Computed values

[PBEsol] α-cristobalite SiO2(101) with 4.9 single silanols per nm², band of the O-H stretch of hydrogen-bonded OH bonded to Si (one mode per cell) at the reacting site after the step O-SiMe3* + InMe3 → O-InMe2* + SiMe4 (earlier: SiMe3(NMe2) binds at O-H and loses NMe2 as HNMe2), 1.6 nm² cell (remark: another conformer than in r2SCAN+rVV10; the product may have lower forms): mean internuclear distance r of the bonds taking part in the stretch = 1.003 angstrom